Calculated properties

We ran hybrid DFT (HSE06) on Mg₂CdS₃ (space group Cmc2₁) and found that its calculated min. direct gap is 3.70 eV and its calculated SOC-corrected band gap is 3.67 eV.

When Ba3Sr3In2Ir2O12 (space group R32) is calculated with hybrid DFT (HSE06), the calculated min. direct gap is 2.70 eV and the calculated SOC-corrected band gap is 2.38 eV.